formula, space group, case, theory, lowest optical phonon frequency at Γ (imaginary shown as negative) [1/cm]
Si4GeC3, P-43m, -1.6% biaxial strain in the (001) plane, PBEsol, 195.5
TiS, P-6m2, +2.25% shear strain between [1-100] and [0001], LDA, 344.5